Crystal  System  Functional  Remark  Harmonic wavenumber (intensity-weighted mean) [cm-1]  Anharmonic wavenumber (Morse estimate) [cm-1]  Harmonic wavenumber with D in place of H [cm-1]
SiO₂ (amorphous, surface OH: 4.1 nm⁻²)  band of the O-H stretch of OH bonded to Si (2 modes per cell) at the reacting site before the step O-H* + SiMe3(OEt) → O-SiMe2(OEt)* + CH4, in-plane cell area of 1.5 nm²  r²SCAN+rVV10  such values missed their lab check in r2SCAN+rVV10; one small patch, and a learned potential made the glass  3843  3657  2799